Calculated properties

Calculations on the (100) surface of EuC2 (I4/mmm) (9.5 Å film) with HISS yield a work function of 3.42 eV.

With HSEsol, we obtain for a 2D slab of NbFeS5 (P21/m, monoclinic) (thickness 1 layer) (remark: doubtful: this k-mesh is coarse for a metal) a work function of 5.12 eV.